- a-HfO2 with an OH site density of 6.7 sites/nm², reaction C6H11* + H2 → C6H12 + H* at a full inhibitor layer of 3-hexyne (bound by hexyne + H* → C6H11*; 2.5 per nm²), lateral cell area: 1.19 nm²: HSE06-D3(BJ)//r²SCAN+rVV10 (remark: r2SCAN+rVV10 missed its lab check on layers' densities and losses; a higher saddle may lie on the way; one patch of a glass that a learned potential made) activation energy from the adsorbed state 2.91 eV, transition-state energy relative to the separated reactants 2.83 eV
- indium zinc oxide (amorphous, 1 In per 1 Zn), O atom (bonded to 3 In and 1 Zn; 2.91 Å from the defect) at an O vacancy holding one H (charge +1; as H on metal; the missing O was bonded to 4 In; nearest metals In at 2.1 Å, In at 2.1 Å, In at 2.4 Å, In at 2.5 Å and In at 3.6 Å): DFT (r2SCAN) (remark: such values missed their lab check; a learned potential made the glass) ¹⁷O NMR quadrupolar coupling parameter C_Q 1.26 MHz, ηQ 0.27
- peroxide defect formed by hole self-trapping (charge state +2) in amorphous In-Ga-Zn-O (In:Ga:Zn = 1:3:2), on atoms within a few Å of an O site at the top of the valence band, originally bonded to Zn at 1.93 Å, Zn at 2.07 Å, In at 2.09 Å, Zn at 2.14 Å: DFT (r2SCAN) (remark: a learned potential made the glass; not checked against measurements, and a related check on crystals missed; one site in one model; the holes would rather be in the valence band) (2+/0) transition level below the conduction band 1.96 eV, (2+/0) transition level above the valence band -0.18 eV
- anatase (TiO2), substitutional nitrogen on the oxygen site (N_{O}), dopant-favourable growth limit, (Δμ_N, Δμ_O) = (-1.03, -3.57) eV with respect to the elements: r²SCAN with HSE06 band edges (remark: not checked against measurements) E_f(q = +4, EF = E_VBM) -5.31 eV, E_f(q = +3, EF = E_VBM) -3.22 eV, E_f(q = +2, EF = E_VBM) -1.42 eV, E_f(q = +1, EF = E_VBM) 0.78 eV, E_f(q = 0, EF = E_VBM) 2.30 eV, E_f(q = -1, EF = E_VBM) 3.96 eV